## Hf4Rh3Zn (I4/mmm, tetragonal)
r²SCAN results
nearest neighbours (Hf–Rh): 2.69 Å
nearest neighbours (Hf–Zn): 2.84 Å

## BeZnSn2As4 (I-4, tetragonal)
r2SCAN with spin–orbit coupling results
r2SCAN gap with the coupling: 0.70 eV

## NdDyCr2O8 (F222, orthorhombic)
r2SCAN+U results
hole mass (along a): 3.6 m_e
hole mass (along b): 15 m_e
hole mass (along c): 16 m_e

## P (Amm2, orthorhombic)
r2SCAN+rVV10 results
mean electron effective mass: 0.54 m_e
experiment: P (black phosphorus, Cmce): electron mass 0.291 m_e (single crystal, cyclotron mass, field perpendicular to ac plane, 1.3-3.2 meV, cyclotron resonance)